Simulation summary

cubic diamond (C), Be_C–Sn_C complex, charge +1, spin 1/2, about Cs symmetry, nucleus: Be with 6 C at 1.67 to 1.85 Å and 1 Sn at 2.08 Å, part of the defect, 3.55 Å from the atom with the most spin by DFT-HSE06 → A_iso(⁹Be) 1.02 MHz, axial component b of the beryllium-9 hyperfine tensor (A∥ = A_iso + 2b) -0.92 MHz, ⁹Be quadrupole coupling constant 1.25 MHz, asymmetry parameter of the electric-field-gradient (EFG) tensor 0.55, N↑ − N↓ in the atom's Voronoi cell 0.021 electrons, p-orbital spin population in the atom's PAW sphere 0.019 electrons
beta-Ga2O3 (space group C2/m), Be_Ga–Fe_Ga complex, charge -1, spin 5/2, on the Ga site with 4 O at a mean 1.84 Å and the Ga site with 6 O at a mean 2.00 Å, about C1 symmetry, nucleus: Be with 4 O at 1.65 to 1.81 Å, part of the defect, 3.17 Å from the atom with the most spin by r2SCAN on HSE06 geometries → A_iso(⁹Be) -0.27 MHz, axial component b of the beryllium-9 hyperfine tensor (A∥ = A_iso + 2b) -0.37 MHz, ⁹Be quadrupole coupling constant 0.34 MHz, N↑ − N↓ in the atom's Voronoi cell 0.007 electrons
GaN, point defect Be_Ga, charge 0, spin 1/2, about C3v symmetry, nucleus: Be with 3 N at 1.71 Å, part of the defect, 2.65 Å from the atom with the most spin by r2SCAN on HSE06 geometries → A_iso(⁹Be) 1.66 MHz, axial component b of the beryllium-9 hyperfine tensor (A∥ = A_iso + 2b) -0.47 MHz, ⁹Be quadrupole coupling constant 2.00 MHz, N↑ − N↓ in the atom's Voronoi cell 0.002 electrons
AlN, point defect Be_Al, charge 0, spin 1/2, about C3v symmetry, nucleus: Be with 3 N at 1.72 Å, part of the defect, 2.57 Å from the atom with the most spin by PBEsol on HSE06 geometries → A_iso(⁹Be) -0.89 MHz, axial component b of the beryllium-9 hyperfine tensor (A∥ = A_iso + 2b) -0.40 MHz, ⁹Be quadrupole coupling constant 1.87 MHz, N↑ − N↓ in the atom's Voronoi cell 0.007 electrons
4H-SiC, Be_Si–H_i complex, 4H polytype, charge 0, spin 1/2, on the quasi-cubic site of Si, about C1 symmetry, nucleus: Be with 1 H at 1.65 Å and 3 C at 1.74 to 1.93 Å, part of the defect, 1.93 Å from the atom with the most spin by DFT-HSE06 → A_iso(⁹Be) 5.57 MHz, axial component b of the beryllium-9 hyperfine tensor (A∥ = A_iso + 2b) -1.78 MHz, ⁹Be quadrupole coupling constant 1.96 MHz, asymmetry parameter of the electric-field-gradient (EFG) tensor 0.81, N↑ − N↓ in the atom's Voronoi cell 0.050 electrons, spin-up minus spin-down s occupation in the atom's PAW sphere -0.003 electrons